{"formula": "the reaction Al(CH2CHCH2)Cl2* → Al(CH2CHCH2)Cl* + Cl* on Al-terminated NiAl(100)", "xc": "rev-vdW-DF2", "aluminum-chlorine distance in the activated complex (bond being broken) [Å]": 2.90, "ν‡ (magnitude of the imaginary frequency, fixed slab) [cm⁻¹]": 51, "net adsorbate charge at the transition state from Bader analysis [e]": -2.68, "E_ZPE(TS) − E_ZPE(IS) [eV]": -0.02}
{"formula": "reaction Al(EtCp)Cl2* → Al(EtCp)Cl* + Cl* on Al/Ru-terminated RuAl(110)", "xc": "rev-vdW-DF2", "aluminum-chlorine distance in the activated complex (bond being broken) [Å]": 2.77, "ν‡ (magnitude of the imaginary frequency, fixed slab) [cm⁻¹]": 97, "net adsorbate charge at the transition state from Bader analysis [e]": -0.44, "E_ZPE(TS) − E_ZPE(IS) [eV]": -0.02}
{"formula": "dissociation of adsorbed Al(CH3)2Cl into adsorbed Al(CH3)2 and Cl on the I-covered, Al-terminated Al3Ti(110) surface (6.4 I nm⁻²)", "case": "surface cell area 1.4 nm²", "xc": "rev-vdW-DF2", "remark": "the layer has a lower arrangement that the search missed; the saddle has no imaginary mode on a rigid slab; the surface itself rearranges; counts from the reactant's rearranged layer; the top may be too high, as its layer is in a higher form than the reactant's", "aluminum-chlorine distance in the activated complex (bond being broken) [Å]": 2.61, "net adsorbate charge at the transition state from Bader analysis [e]": -0.15, "E_ZPE(TS) − E_ZPE(IS) [eV]": -0.01}
{"formula": "AlCl3* → AlCl2* + Cl* on Al/Cu-terminated η2-CuAl(001) (axes b < c < a)", "xc": "rev-vdW-DF2", "aluminum-chlorine distance in the activated complex (bond being broken) [Å]": 2.87, "ν‡ (magnitude of the imaginary frequency, fixed slab) [cm⁻¹]": 65, "net adsorbate charge at the transition state from Bader analysis [e]": -0.89, "E_ZPE(TS) − E_ZPE(IS) [eV]": -0.03}